crystal, system, functional, substitutional energy [eV]
MoSi2-type Cr2Al, "Re_Cr center, 1/18 substitution", MACE-MPA-0 (machine-learned potential), -0.11